First-principles data

Task: estimate the RPBE result for S substituting for Cu at the metastable form of the Σ5 (310)[001] symmetric tilt grain boundary in θ-CuAl2 (one solute atom per 0.91 nm²) (remark: not checked against measurements; the solute relaxes over 1 Å off that site).
Answer: impurity segregation energy at the most favourable site with respect to a substitutional lattice site in bulk CuAl₂ (negative = exothermic) -1.18 eV